Computed values

Q³ α-cristobalite SiO₂(101) surface (4.9 SiOH nm⁻²), band of the bend of CH bonded to two C and Hf (the 4th highest in wavenumber of 4 such; 4 modes per cell) at the reacting site after the step O-H* + Hf(MeCp)2Me(OMe) → O-Hf(MeCp)2Me* + MeOH, 1.6 nm² cell by rev-vdW-DF2 (remark: not checked against measurements; the product may have lower forms) => IR intensity per cell with the field normal to the surface 30 km/mol